DFT results

HSEsol run on tetragonal Ir₄Ni₅ [I4/mmm] finished: density of states N(E) averaged over approximately EF ± 0.4 eV = 0.846 states/eV per atom
PBEsol+DMFT run on monoclinic NiCuS₄ [C2/c] finished: computed bandgap = 0.00 eV
HSE06 run on Fe2GeO5 [Cmcm], (001) surface, 14.2 Å film (remark: doubtful: it includes the strain energy of another functional's geometry) finished: surface energy σ = 1.47 J m⁻²
DD-r2SCANH run on hexagonal yttrium oxide [P3̄m1] finished: computed largest energy gap near the Fermi level = 6.813 eV, computed highest occupied to lowest unoccupied eigenvalue gap = 6.813 eV [experiment: Y2O3 (Ia-3): band gap = 5.6 eV (approximate value)]
r2SCAN run on α-Ta2C [P-3m1], Cl substituting for C, 11.1% Cl finished: density of states N(E) averaged over approximately EF ± 0.4 eV = 0.361 states/eV per atom
PBEsol run on BaPd4Ge4 [I4/m], (100) surface, 8.6 Å film finished: work function Φ = 3.83 eV
PBEsol+DMFT run on 1T-vanadium(II) bromide, two-dimensional crystal, 2-layer (remark: not the ground state) finished: max. long-lived d moment (PM state) = 2.993 Bohr magnetons, largest unscreened (instantaneous) d-shell local moment = 3.076 Bohr magnetons
SG4 run on Sr2AgGa [P21/m], Na substituting for Sr (next to 4 Ag and 3 Ga), 1 in 16 finished: density of states N(E) averaged over approximately EF ± 0.4 eV = 0.721 states/eV per atom
BEEF-vdW run on V2W3CN4 [Amm2] finished: density of states N(E) averaged over approximately EF ± 0.4 eV = 0.386 states/eV per atom
r2SCAN run on orthorhombic Zn₃SSeTe [Imm2], (100) surface plane, 8.1-Å-thick slab finished: ionization potential = 5.54 eV
HSE06 run on hexagonal La₆In₂Sb [P6̄2m] finished: computed bandgap = 0.00 eV
r2SCAN+D3(BJ)-ATM run on tetragonal TiTa₄Mo₅ [P4/mmm] (remark: doubtful: it includes the strain energy of another functional's geometry) finished: E_f = -0.15 eV/atom
r2SCAN run on tetragonal Au₄Al₃ [I4/mmm], (110) surface plane, 7.3-Å-thick slab finished: work function Φ = 4.70 eV
HSE06 run on gamma-nickel orthosilicate, F-for-O substitution, 1/16 substitution finished: computed highest occupied to lowest unoccupied eigenvalue gap = 2.111 eV, net spin magnetic moment per cell = 15 Bohr magnetons, maximum spin magnetic moment on a single atom = 1.752 Bohr magnetons
r2SCAN+D3(BJ)-ATM run on IrP2 [P21/c], (010) surface, 5.8 Å film finished: CBM depth below vacuum = 4.80 eV
PBEsol run on orthorhombic Sc₂InN₃ [Cmcm], (001) surface plane, 6.8-Å-thick slab finished: surface energy σ = 1.14 J m⁻²